DFT results

With DFT-PBEsol, we obtain for monoclinic CdGeP2 (Cm) a density of states within about 0.4 eV of the Fermi level of 0.259 states/eV per atom and an energy relative to the I-42d order of 144.1 meV/atom. Calculations on monoclinic Al2CoCu6Pt3 (Cm) with r2SCAN+rVV10 yield a density of states within about 0.4 eV of the Fermi level of 0.312 states/eV per atom, a spin polarisation near the Fermi level of -10.78 % and a largest spin moment on one atom of 1.942 μB.